Calculated properties

compound & symmetry & case & functional & net moment [μB/atom] \\
\hline
B2 NiMn & Pm-3m & +1.5% uniaxial strain along [111] & r2SCAN & 2.42 \\